[non-spin-polarized r²SCAN+rVV10//rev-vdW-DF2 in VASP] reaction CNH* → NH* + C* on D023-ZrAl3(110) (remark: the same calculation in rev-vdW-DF2 missed its lab check; these minima needn't be the lowest): forward barrier from the local minimum just before the transition state = 0.508 eV, reverse barrier from the local minimum just after the transition state = 0.950 eV
[non-spin-polarized r²SCAN+rVV10//rev-vdW-DF2 in VASP] elementary step SiClCH₃* → CH₃* + SiCl* on the (210) surface of HfSi (remark: the same calculation in rev-vdW-DF2 missed its lab check; these minima needn't be the lowest): forward barrier from the local minimum just before the transition state = 1.119 eV, reverse barrier from the local minimum just after the transition state = 0.143 eV